Simulation summary

At the DFT (PBEsol) level, NiAu (space group P4/nmm, no. 129) (remark: doubtful) shows an E_MAE (easy axis > 0) of 0.119 meV/atom.
According to rVV10, MnTe2 (space group P-3m1, no. 164) (remark: doubtful) has an E_MAE (easy axis > 0) of 0.815 meV/atom and a volumetric magnetocrystalline anisotropy K_mc (positive for easy axis, negative for easy plane) of 4.849 MJ/m³.
According to rVV10, Mn2Fe3Ge3 (space group R-3m) (remark: doubtful) has an E_MAE (easy axis > 0) of 0.020 meV/atom, a volumetric magnetocrystalline anisotropy K_mc (positive for easy axis, negative for easy plane) of 0.274 MJ/m³, an orbital moment m_orb of the most strongly magnetic element of 0.018 μ_B, an excess enthalpy over a mechanical mixture of Im-3m Mn5Ge3 and Im-3m Fe5Ge3 of -39.11 meV/atom, a Hill-averaged Poisson ratio of 0.274 and a longitudinal acoustic velocity (polycrystalline average) of 6.149 km s⁻¹.
At the DFT (PBEsol) level, the (0001) facet of Co (space group P6/mmm, no. 191) (t_film = 4.0 Å) (remark: doubtful) shows an E_MAE (easy axis > 0) of 0.130 meV/atom and an areal magnetocrystalline anisotropy energy density of the film (easy axis positive) of 0.789 mJ/m².